{"formula": "Nb2Te4O13", "sg": "Pc", "xc": "DFT (r2SCAN)", "G [GPa]": 22, "tensile modulus [GPa]": 58}
{"formula": "Al4CO4", "sg": "Cmc21", "case": "temperature: 300", "xc": "Boltzmann equation in the hybrid HSE06", "HSE06-BTE ⟨κl⟩ at 300 K [W/(m·K)]": 48.55, "lowest principal lattice thermal conductivity (LTC) at 300 K from an HSE06 phonon BTE calculation [W/(m·K)]": 37.91, "max-to-min anisotropy ratio of the phonon thermal conductivity at 300 K from HSE06 BTE calculations": 1.60, "average phonon linewidth-to-frequency ratio at 300 K from the Boltzmann transport equation with HSE06 [%]": 0.40, "HSE06 BTE fraction of phonon thermal conductivity arising from intermode tunneling at 300 K [%]": 1.00}
{"formula": "CuAl2O4", "sg": "I41/amd", "xc": "r2SCAN+U", "remark": "without scattering by spins", "r2SCAN+U phonon thermal conductivity in the a direction at 300 K from Boltzmann transport theory [W/(m·K)]": 6.19, "b-axis lattice thermal conductivity κl at T = 300 K from Boltzmann transport theory at the r²SCAN+U level [W/(m·K)]": 6.19, "r²SCAN+U Boltzmann transport lattice thermal conductivity κ_lat along [001] at 300 K [W/(m·K)]": 7.09, "phonon thermal conductivity κph in the direction where it is highest, from the Boltzmann equation with r2SCAN+U at 300 K [W/(m·K)]": 7.09, "r2SCAN+U BTE mean phonon thermal conductivity at 300 K neglecting phonon-isotope scattering [W/(m·K)]": 6.51}
{"formula": "Ba3Ga3NbSi2O14", "sg": "P321", "xc": "G0W0@r2SCAN, with spin-orbit coupling where it matters, at 300 K", "hole DOS effective mass (G0W0) [m₀]": 6.43}
{"formula": "PdTe2", "sg": "P-3m1", "experiment": "density = 8.29 g/cm³ (CdI2 type, polycrystal)", "xc": "rev-vdW-DF2", "D_calc [g/cm3]": 8.10, "energy above the lowest-energy combination of other phases [meV atom⁻¹]": -48, "DOS(EF) [per eV per atom]": 0.50}
{"formula": "CuCd2GaS4", "sg": "I-42m", "xc": "DFT (r2SCAN)", "formation energy [eV per atom]": -0.73}
{"formula": "Y2O2(O2)", "sg": "C2/m", "xc": "DFT (r2SCAN)", "maximum directional lattice thermal conductivity at 300 K from the Boltzmann transport equation with r2SCAN [W/(m·K)]": 18.67}
{"formula": "BaPdGe2", "sg": "Cmcm", "xc": "DFT (r2SCAN)", "second-highest principal plasma energy divided by the highest": 0.82, "solar absorptance of a flat surface [%]": 46, "visible light transmittance of a film 10 nm thick [%]": 40, "−Re(ε)/Im(ε) at a wavelength of 633 nm": 0.15, "reflectivity at 633 nm [%]": 50, "polarization-dependent reflectance difference (633 nm) [points]": 14}